First-principles data

With r²SCAN+SOC, we obtain for MgHg2Hf3Ti3Ag3 in Cmm2 (+1% uniaxial strain along [010], other dimensions held) a N(E) within ~0.4 eV of EF of 0.564 states/eV per atom.

With GGA-PBEsol, we obtain for the niobium zirconium nitride NbZrN2 in C2/m a N(E) within ~0.4 eV of EF of 0.390 states/eV per atom.

Calculations on Ba3Sr3Ir3Al2Ga in Cm (-1.6% uniaxial strain along [010]) with GGA-PBEsol yield a N(E) within ~0.4 eV of EF of 0.826 states/eV per atom, an E(ε) − E(0) of 0.803 meV per atom and a uniaxial tensile stress (negative in compression) of -0.500 GPa.

Calculations on orthorhombic MnCoSi (+3% biaxial strain in the (001) plane) with GGA-PBEsol yield a N(E) within ~0.4 eV of EF of 0.668 states/eV per atom, a spin polarisation in the vicinity of the Fermi level of -21.04 %, a maximum site-projected spin moment of 2.825 Bohr magnetons, an E(ε) − E(0) of 16.95 meV per atom and a half-trace of the in-plane stress tensor (compression negative) of 7.649 GPa. Measurements on unstrained MnCoSi (TiNiSi type, Pnma) find an ordered moment of 3 μB (for Mn, approximate).